reaction WBr₅(g) + SiH₃N(CH₃)₂(g) → W(N(CH₃)₂)Br₄(g) + SiH₃Br(g) (ligand exchange) | PBE0-D3(BJ)//ωB97X-D3(BJ) (ωB97X-V for some structures) (remark: not checked against measurements; strong spin-orbit coupling is left out) | activation enthalpy at 298 K (from separated reactants, doublet path): 2.4 kJ/mol
oxidative addition reaction Mo(C₆H₆)(CO)₂ + CH₃OH → MoH(C₆H₆)(CH₃O)(CO)₂ in the gas phase | ωB97M-V//ωB97X-D3(BJ) (remark: this method missed its lab check on activation energies) | activation enthalpy at 298 K (from separated reactants, singlet path): 27.0 kJ/mol